DFT results

[PBE] WVC2 (P-6m2): D(EF) = 0.536 states/eV per atom, mean carrier speed at the Fermi energy = 4.733 10⁵ m/s, modulus of rigidity (Hill average) = 104.2 GPa, Young's modulus (Voigt–Reuss–Hill average) = 277.5 GPa, Voigt-Reuss-Hill Poisson ratio ν_VRH = 0.332, longitudinal wave speed cL in a polycrystal = 6.636 km/s
[WC] FeCo (Cmm2): D(EF) = 0.984 states/eV per atom, spin polarization near the Fermi level = -67.26 %, largest atomic spin magnetic moment = 2.560 μ_B; vs measured: FeCo (ordered CsCl type, Pm-3m): ordered moment = 3.05 μB (for Fe, approximate)